Within r2SCAN+rVV10, a free-standing HfO2 slab (parent phase: polar orthorhombic Pca21, orientation: (110), cation layers: 8) (polar axis [001], HCl-covered surfaces (3 HCl/36 Å² each)) (remark: not checked against measurements; some molecules are loosely bound and turn easily; sensitive to the arrangement of H) is found to have a mean cation Bader charge in cation layer 7 (counted from the face with the higher vacuum level) of 2.65 e and a mean cation Bader charge in cation layer 8 (counted from the face with the higher vacuum level) of 2.59 e.